Simulation summary

1. LaYPt₂ (Amm2), (110) face, 10.2 Å thin film: r²SCAN workfunction 3.05 eV
2. Co4Ni, (110) film, about 8 Å thick ({210} on the underlying cubic axes): PBEsol workfunction 4.37 eV
3. Na₂SrCoO₄ (I4̄), (100) face, 8.5 Å thin film: PBEsol workfunction 4.79 eV
4. Au₅Cu (P4/mmm), (110) face, 6.1 Å thin film: r2SCAN+SOC workfunction 5.09 eV
5. ordered Cs₁.₅Rb₁.₅Bi, thin (112̄0)-oriented layer, thickness ≈ 10 Å, K substituted for the outermost Cs: PBEsol workfunction 2.59 eV
6. Fe2Ga2S5 (P63/mmc), sheet, 1 layer: r2SCAN+rVV10 (remark: not the ground state) workfunction 4.15 eV
7. Ni₅SnAs₂ (Immm), (001) face, 11.1 Å thin film: r²SCAN workfunction 5.05 eV
8. Ba3Au4, (010) film, about 12 Å thick, with Ag for the outermost Au: r²SCAN workfunction 2.62 eV
9. TiMoSe4 (C2/m), sheet, 2 layers: optB86b-vdW workfunction 5.81 eV
10. RhPt2Bi4, (001) film, about 12 Å thick (on the ordered crystal's own axes): PBEsol workfunction 4.26 eV
11. Zr2IrPtSi2 (Pmn21), (100) surface, 3.9 Å film: SCAN+rVV10 workfunction 4.33 eV
12. Mg₂Ga (P6₃/mmc), (0001) face, 7.2 Å thin film: optB86b-vdW workfunction 3.92 eV
13. IrCu₈ (I4/mmm), (100) face, 7.6 Å thin film: PBEsol workfunction 4.57 eV
14. Sc4SnC2Se (P-6m2), (11-20) surface, 3.4 Å film: PBEsol (remark: doubtful) workfunction 3.25 eV
15. LaPtPdGa₂ (P4/nmm), (100) face, 4.3 Å thin film: PBEsol workfunction 3.23 eV
16. Ti2W (P21/m), (010) surface, 8.9 Å film: r2SCAN+SOC workfunction 4.37 eV
17. Pd₆SnTe₂ (P6̄2m), (101̄0) face, 12.9 Å thin film: r²SCAN workfunction 4.54 eV
18. Pt₆Zn₈Al (R3̄), (101̄1) face, 11.7 Å thin film: r²SCAN workfunction 4.58 eV
19. Ni2In3 (P-3m1), (11-20) surface, 4.4 Å film: PBEsol (remark: doubtful: the k-mesh, or the interpolation on it, may be too coarse) workfunction 4.34 eV
20. CaTi₂Ir₂ (I4/mmm), (100) face, 4.2 Å thin film: TASK workfunction 2.64 eV
21. Ta₅W₄Ru (P4/mmm), (110) face, 9.0 Å thin film: SCAN+rVV10 workfunction 4.87 eV
22. CoNi2Zn (R-3m), (10-10) surface, 5.8 Å film: LDA workfunction 4.67 eV
23. Au₂In (I4/mcm), (101) face, 11.4 Å thin film: r²SCAN workfunction 4.61 eV
24. Sc2InSe (R-3m), (11-20) surface, 5.4 Å film: r²SCAN workfunction 3.29 eV